r2SCAN gives the beryllium-magnesium pair (Be_Al–Mg_Al) in aluminum nitride (charge 0, C1 symmetry) a mean distance from Be to 3 N neighbours (for the defect's Be) of 1.698 Å and a net spin moment of 2 μB.